First-principles data

formula, symmetry, case, theory, remark, result, experiment
Cd2Mg2SSe3, P3m1, -, TASK, -, effective mass of electrons 0.25 m₀, -
monoclinic Cu2HgSnS3Se, Cm, -, DFT (r2SCAN), -, cell volume per atom 22.1 Å³ per atom, -
trigonal Sn3Ni2, P-3m1, -, mBEEF, doubtful: it includes the strain energy of another functional's geometry, formation energy -0.10 eV atom⁻¹, -
D022 NbNi3, -, -, PBEsol+SOC, -, density of electronic states g(E) within roughly 0.2 eV on either side of the Fermi level 0.414 states/eV per atom, -
TiMn4Al, F-43m, -, DFT (r2SCAN), -, optical constant n at 589 nm 3.492; optical constant n at 193 nm 0.882, -
CsRbLi2Cd2Te4, C222, -, DFT-PBEsol, -, bulk modulus K 20 GPa, -
orthorhombic HfCr2N, Cmmm, -, mBEEF, -, formation energy -0.27 eV atom⁻¹, -
tetragonal Al7NSb6, I-4m2, -, MS0, -, formation energy -0.17 eV atom⁻¹, -
cubic CaSiO3 perovskite, Pm-3m, -1.5% biaxial strain in the (001) plane, DFT-PBEsol, doubtful, hole conductivity effective mass (directional harmonic mean) 0.879 m₀, -
tetragonal CuN3, I41/amd, at 8 GPa, MS2, -, theoretical band-gap energy 0.94 eV, CuN3 (I41/a) at ambient pressure: band gap 4.17 eV
Ag4Sn, C2/m, +1.2% biaxial strain in the (100) plane, DFT-PBEsol, -, cell volume per atom 17.9 Å³ per atom, -
V6Cr5In, Immm, on the lattice of V6Cr5Al, DFT (r2SCAN), "doubtful: the average over energy may be far from the value at the Fermi level itself, and can even change the other way", density of electronic states g(E) within roughly 0.4 eV on either side of the Fermi level 0.816 states/eV per atom, -
TaCl3Br, C2/m, -, DFT (LDA), without LO-TO splitting, highest-frequency Γ mode without LO–TO splitting 376 cm-1, -
rhombohedral YGaCO, R-3m, -, DFT (r2SCAN), -, Debye characteristic temperature from elastic data 583.4 K, -
cubic CrMg6, Fm-3m, -, DFT-PBEsol, not the ground state, lowest q = 0 optical phonon frequency ν_opt (minus sign if imaginary) -43.60 cm-1, -
cubic ZrAu2Al, Fm-3m, -, DFT-PBEsol, -, Poisson's ratio (Voigt–Reuss–Hill average) 0.426; longitudinal sound velocity vl (polycrystalline) 3.935 km s⁻¹; transverse acoustic velocity vT in polycrystalline form 1.414 km s⁻¹; Debye characteristic temperature from elastic data 183.3 K, -